{"formula": "MoCl2 adsorbed on Si-terminated Mo3Si(110) precovered with 17.7 Si per nm²", "case": "1.35 nm² cell", "xc": "rev-vdW-DF2", "remark": "this method missed its lab check on clean surfaces; the surface itself rearranges; an adsorbed state may be short-lived; the search may have missed a lower arrangement of the layer", "E_f [reference phases: Mo(s), HCl(g), H2(g)] [eV]": -2.10, "weakening of adsorption relative to the clean surface (positive if weaker) [eV]": -0.03}
{"formula": "monoclinic HfO2", "sg": "P21/c", "case": "N on O's site next to Nb on Hf's site, in its lowest form at each charge", "xc": "DD-r2SCAN", "remark": "the pair may not be bound; its two charges lie on unlike sites or axes; not checked against measurements", "(2-/-) level relative to the valence band maximum [eV]": 5.33, "d(E_T − E_V)/dp, -1/-2 level [meV/GPa]": 38, "pressure coefficient of the depth of the (-1/-2) charge transition level below the conduction band edge [meV/GPa]": -30}
{"formula": "polar orthorhombic (Pca21) ZrO2 with Mg on 6.25% of the cation sites and Nb on 12.5% of the cation sites", "case": "stress-free, one quasi-random Zr26Nb4Mg2O64 cell, single domain, axis 1 the long one and 3 along the polarization as counted from fluorite", "xc": "r2SCAN+rVV10", "remark": "not checked against measurements", "elastic tensor component C11 [GPa]": 329, "elastic tensor component C22 [GPa]": 367, "elastic tensor component C33 [GPa]": 363, "elastic tensor component C23 [GPa]": 117, "elastic tensor component C13 [GPa]": 89, "elastic tensor component C12 [GPa]": 124}
{"formula": "quartz (SiO2)", "sg": "P3_221", "case": "Zr–O defect pair (Zr_Si–O_i), charge +1, spin 1/2, about C1 symmetry, nucleus: Zr with 6 O at 1.89 to 2.52 Å, part of the defect, 2.32 Å from the atom with the most spin", "xc": "PBEsol on HSE06 geometries", "remark": "the isotropic part is numerically unsure by about 3 MHz; the isotropic part lacks core polarization", "⁹¹Zr isotropic hyperfine coupling constant [MHz]": 2.23}
{"formula": "amorphous In-Ga mixed oxide with a molar In-to-Ga ratio of 1:5", "case": "O atom (bonded to 3 Ga; 2.42 Å from the defect) at an O vacancy holding one H (charge +1; as H on metal; the missing O was bonded to 4 Ga; nearest metals Ga at 1.9 Å, Ga at 2.1 Å, Ga at 2.5 Å, Ga at 2.7 Å and Ga at 3.0 Å)", "xc": "r²SCAN", "remark": "not checked against measurements; a learned potential made the glass; the structure isn't a minimum in HSE06; includes a lasting rearrangement of the glass; without the cell's charged background, about 0.2 eV higher per unit of positive charge; with the core hole its sign may differ", "ΔE_B(O 1s, initial state) with respect to the pristine-film O average [eV]": -0.10, "initial-state O 1s core-level shift (CLS) from the same atom's binding energy in the pristine structure [eV]": -0.01}
{"formula": "solid C24H54Ge3O3 (SMILES C[C](C)(C)[Ge]1([C](C)(C)C)[O][Ge]([C](C)(C)C)([C](C)(C)C)[O][Ge]([C](C)(C)C)([C](C)(C)C)[O]1)", "case": "hypothetical R-3c molecular crystal with 2 formula units in the primitive cell, packing taken from the Si analog", "xc": "PBE0-D4//rev-vdW-DF2", "remark": "the same calculation in rev-vdW-DF2 missed its lab check on differences between like compounds", "static-lattice sublimation energy [kJ/mol]": 122.7, "approximate solid-to-gas enthalpy change at 298 K (static energy change − 2RT) [kJ/mol]": 117.8, "D4 term of the sublimation energy excluding zero-point and thermal effects [kJ/mol]": 149.6}
{"formula": "wurtzite GaN", "sg": "P6_3mc", "case": "Li–S defect pair (Li_Ga–S_N), charge +1, spin 1, about Cs symmetry, nucleus: Ga with 4 N at 1.92 to 1.98 Å, 1.98 Å from the atom with the most spin, mean of 2 alike", "xc": "DD-PBE0 on HSE06 geometries", "remark": "the isotropic part lacks core polarization", "A_iso(⁶⁹Ga) [MHz]": -48.8, "anisotropic part (A∥ − a_iso)/2 of the ⁶⁹Ga hyperfine interaction [MHz]": 2.11}
{"formula": "thermal ALD of Mo on Mo(111) using MoO2(acac)2 followed by O2", "case": "doses: 10 Pa for 2 s then 100 Pa for 10 s, with 5 s purges, acac: acetylacetonate", "xc": "a mean-field microkinetic model on RPBE//rev-vdW-DF2 (worse than guessing on published processes)", "remark": "this model missed its lab check; the precursor already loosens a ligand as it lands; the model has no sink for the precursor's carbon, so any that stays limits growth; saturation is unsure, as dense layers rebuild the surface; etching, with solid Mo4O11 favoured; that may be false, as this functional puts deposition too far uphill; etching may be this functional's error", "net per-cycle Mo growth at 400 °C [atoms/nm²]": -4.0}
{"formula": "stack of 6 MoS2 monolayers in AbA/BcB/AbA/BcB/CaC/BcB order from the bottom", "case": "stacking listed bottom to top, anions in uppercase", "xc": "optB86b-vdW", "remark": "not checked against measurements; this method probably binds layers somewhat too strongly", "E_b per interface [meV/Å^2]": 25.23}
{"formula": "Zr substituting for one Al atom at a depth of 2.1 Å in Al/Ru-terminated RuAl(110)", "xc": "BEEF-vdW on rescaled rev-vdW-DF2 geometries", "remark": "the same calculation in rev-vdW-DF2 missed its lab check on pure metals", "ΔE_sub (Zr from Zr(s), Al to Al(s)) [eV]": -0.12, "segregation energy relative to the equivalent site 4.2 Å below the surface (negative if this site is favored) [eV]": -0.10}
{"formula": "corundum (Al2O3)", "case": "Mg–Y defect pair (Mg_Al–Y_Al), charge +1, spin 1, about C1 symmetry, nucleus: O with 3 Al at 1.89 to 1.95 Å, 1 O at 2.16 Å and 1 Mg at 2.41 Å, 2.76 Å from the atom with the most spin", "xc": "HSE06", "principal component of A(¹⁷O) with the smallest absolute value [MHz]": 17.8, "¹⁷O principal hyperfine coupling constant (middle by magnitude) [MHz]": 20.1, "principal component of A(¹⁷O) with the largest absolute value [MHz]": -128, "A_iso^core(¹⁷O) [MHz]": 41.9}
{"formula": "gaseous B(CF3)2", "case": "name: bis(trifluoromethyl)boron", "xc": "CCSD(T)//ωB97X-D3(BJ)", "remark": "not checked against measurements; a ground state's spin is unsure", "EA (adiabatic) [eV]": 2.13, "anion VDE [eV]": 2.52}
{"formula": "niobium substituted for one silicon atom 1.4 Å beneath the silicon-terminated (011) surface of RhSi with the MnP-type structure", "case": "lattice constants ordered b < a < c", "xc": "r2SCAN+rVV10 on rescaled rev-vdW-DF2 geometries", "remark": "the same calculation in rev-vdW-DF2 missed its lab check on pure metals; a whole plane shifted sideways, so it may depend on the slab's size; reference state: a whole plane shifted sideways, so it may depend on the slab's size", "segregation energy relative to the equivalent site 4.2 Å below the surface (negative if this site is favored) [eV]": -0.13}
{"formula": "Si-O bond breaking by acid hydrolysis (H3O⁺, aqueous) in the SiF3-OSiH3 cluster model of SiO2", "case": "with 1 more explicit water and 1 M etchant, adduct-forming associative path", "xc": "ωB97M-V/SMD//B3LYP-D4", "remark": "this method missed its lab check; with so few waters the barrier may be far off", "gas-phase electronic energy term in the Gibbs free energy barrier ΔG‡ at 25 °C [kJ/mol]": 23.5, "solvation part of ΔG_act (continuum model, T = 25 °C) [kJ/mol]": 13.5, "zero-point vibrational energy (ZPVE) contribution to the Gibbs energy of activation at 25 °C [kJ/mol]": 17.6, "thermal enthalpy term in the activation free energy at 25 °C [kJ/mol]": -4.9, "ΔG‡ − ΔH‡ at 25 °C (entropic term, −TΔS‡) [kJ/mol]": 55.9}
{"formula": "BN", "sg": "F-43m", "case": "Cr migration by the interstitial mechanism, path: the lowest for long-range travel, charge +2", "xc": "r²SCAN", "remark": "it may have changed its form; not checked against measurements", "minimum hopping barrier among orientations at ε = -1% under uniaxial stress σ ∥ [110] [eV]": 2.322}
{"formula": "3C polytype of SiC (F-43m) in which selenium substitutes for 1.56% of the carbon atoms (7.6×10²⁰ dopants per cm³)", "case": "neutral dopants in a periodic supercell, undoped r2SCAN lattice parameters, without SOC", "xc": "LAK on r2SCAN geometries", "remark": "not checked against measurements", "height of the Fermi level above the conduction band bottom in the undoped crystal with the same free-electron density and a uniform neutralising background [eV]": 0.631}
{"formula": "TaN", "sg": "P-62m", "case": "Mo migration by the vacancy mechanism, on Ta's site, paired with a vacancy of Ta", "xc": "RPBE on r2SCAN geometries", "remark": "not checked against measurements; may not be converged with the cell's size", "binding energy of the solute–vacancy pair (positive values mean binding) [eV]": 0.35}
{"formula": "adsorbate-free Ir(111)", "case": "band of the rock of CH3 bonded to Ir (mixed with the rock of CH3 bonded to Ga; 2 modes per cell) at the reacting site after the step GaMe3 → GaMe2* + Me*, cell area 1.0 nm²", "xc": "PBEsol", "remark": "not checked against measurements; the product may have lower forms", "absolute IR intensity A per cell (E-field perpendicular to the surface) [km/mol]": 1.1}
{"formula": "O at an interstitial site near the interface between (0001)-oriented 4H-SiC and its Al2O3 overlayer", "case": "0.5 Å into the amorphous Al2O3 from interface 2, the C face, (000-1), of 4H-SiC against Al2O3, bonded to 3 Al at charge 0, bonded to 4 Al at charge -2, Fermi level at the VBM of 4H-SiC, against O2 molecules", "xc": "r²SCAN", "remark": "one site in one model; includes a wider rearrangement of the stack; the defect moves or rebonds away from this site; its depth differs with its charge; not checked against measurements", "formation energy (q = -2) [eV]": -0.85}
{"formula": "the reaction Si3H8* → SiH3SiH2* + SiH3* on Si-terminated TaSi2(10-12) precovered with 7.9 CH3 per nm²", "case": "1.53 nm² cell", "xc": "harmonic transition-state theory on r2SCAN+rVV10//rev-vdW-DF2", "remark": "the same calculation in rev-vdW-DF2 missed its lab check on clean surfaces' barriers; the layer has a lower arrangement that the search missed; the surface itself rearranges; counts from the reactant's rearranged layer; the top may be too high, as its layer is in a higher form than the reactant's; any barrier to entering the layer is left out; further bonds break past the saddle", "base-10 logarithm of the reaction probability per incident gas molecule at 300 °C, if not blocked by the layer": -12.6}
{"formula": "cubic CdTe", "case": "Ru incorporated on the Cd sublattice (Ru_Cd), net spin moment: 0 μB for charge +2, 1 μB for charge +1", "xc": "HISS", "remark": "such values missed their lab check", "vertical emission energy for recombination of a conduction band electron with the defect in charge state +2 [eV]": 1.38, "E_opt (vertical), hole photoionization to the valence band from charge +2 [eV]": 0.47}
{"formula": "RuCp2 adsorbed on AlN(10-10), with one NH2 on each top Al and one H on each top N", "case": "adsorbed without dissociation, 1.08/nm²", "xc": "rev-vdW-DF2//r2SCAN+rVV10", "remark": "not checked against measurements", "adsorption energy (negative if bound) [eV]": -0.48}
{"formula": "bulk ZnTe (F-43m) in which 1.56% of the zinc sites are occupied by gallium (impurity density 2.8×10²⁰ cm⁻³)", "case": "periodically repeated neutral impurity, at the pure host's r2SCAN+rVV10 lattice constants, SOC not included", "xc": "TASK on r2SCAN geometries", "remark": "not checked against measurements", "electron–dopant scattering potential (rms matrix element × cell volume) for states 0.90 Å⁻¹ apart and 0.42 eV from the band edge [eV Å³]": 75}
{"formula": "gaseous Hf(iPr)(NMe2)3", "case": "name: tris(dimethylamido)(isopropyl)hafnium", "xc": "G0W0@ωB97X-D3(BJ)//ωB97X-D3(BJ)", "remark": "not checked against measurements", "ionization energy of occupied level 19, counted from the highest, degenerate levels grouped [eV]": 23.7, "ionization energy of occupied level 20, counted from the highest, degenerate levels grouped [eV]": 27.0, "ionization energy of occupied level 21, counted from the highest, degenerate levels grouped [eV]": 39.1}